LDA (VWN) gives C6H3Cl3 (C2/c) a mh* (harmonic average over directions) of 2.069 m_e. MS1 gives Rb2LaYTe4 (P2/m) a mh* (harmonic average over directions) of 0.467 m_e. DFT-LDA predicts that Pb3O4 (Pbam) (at 3 GPa) has a mh* (harmonic average over directions) of 0.438 m_e. GGA-PBEsol gives AsKLiRb (P21/m) (remark: doubtful) a mh* (harmonic average over directions) of 3.301 m_e.